HSE06+D3 predicts that AsMg$_2$P$_3$Sn$_2$ [C2] has a formation energy of -0.37 eV per atom.

r²SCAN predicts that Ca$_4$Ge$_4$O$_{20}$Ti$_3$Zr [P$\bar{1}$] has a formation energy of -2.89 eV per atom.

r2SCAN+DMFT at 600 K with a fixed double counting, paramagnetic, with an assumed rate for phonons gives TiNiSi-type CoMnSi a resistivity at 600 K by DMFT of 194 μΩ cm and a paramagnet's Seebeck coefficient at 600 K by DMFT of -14 μV/K.

Eliashberg theory (on r2SCAN's linear response, with PBEsol's spin-orbit correction) gives TiW3P4 [P-6m2] (spin-orbit: if heavy) a superconducting temperature by isotropic Eliashberg theory of 0.0 K, a superconducting temperature by anisotropic Eliashberg theory in r2SCAN, with any correction for spin-orbit coupling of 0.0 K, an electron-phonon coupling λ of 0.21, a logarithmic mean energy of the phonons that couple in r2SCAN, with any correction for spin-orbit coupling of 25.2 meV, a Sommerfeld coefficient γ in r2SCAN, with any correction for spin-orbit coupling of 7.23 mJ/(mol K²) and a product of λ and the phonons' mean square energy in r2SCAN, with any correction for spin-orbit coupling of 231 meV².

Boltzmann equation in r2SCAN gives HfO$_6$Si$_2$ [P4$_2$/mnm] (temperature: 300, grain: 20) a mean lattice thermal conductivity at 300 K by the Boltzmann equation in r2SCAN of 8.22 W/(m K), a lattice thermal conductivity in its worst direction at 300 K by the Boltzmann equation in r2SCAN of 7.98 W/(m K), a ratio of the best direction's lattice thermal conductivity to the worst's at 300 K by the Boltzmann equation in r2SCAN of 1.09, a mean width of the phonons, as a share of their frequency, at 300 K by the Boltzmann equation in r2SCAN of 2.41 %, a share of the lattice thermal conductivity that is tunnelling between modes at 300 K by the Boltzmann equation in r2SCAN of 10.04 % and a mean lattice thermal conductivity in r2SCAN at 300 K in grains of 20 nm of 4.56 W/(m K).

r2SCAN with independent particles and HSE06's gap, at 589 nm predicts that Sr2B2O5 [P21/c] (gap: HSE06, wavelength: 589, thickness: 500) has a refractive index at 589 nm, if that lies below the direct gap of 1.65 and a birefringence at 589 nm, if that lies below the direct gap of 0.072.

r2SCAN+rVV10 gives a (010)-oriented GeS$_2$Sr$_2$Te$_2$ surface [P2$_1$/m] a surface energy of 0.46 J/m².

r2SCAN+DMFT at 600 K with a fixed double counting, paramagnetic, from the conductivity under 0.5 eV gives Heusler Co2MnGa [Fm-3m] a plasma energy of the conductivity under 0.5 eV by DMFT of 3.16 eV.